With r2SCAN+rVV10, we obtain for 3.7 Cl/nm² adsorbed on the initially bare 4H-SiC (112̄0) surface (1.07 nm² cell) (remark: from a provisional projection) a mean Cl-Si ICOHP (added Cl bonded to 1 Si) of -7.56 eV and a mean Cl-Si bond order ICOBI (added Cl bonded to 1 Si) of 0.87.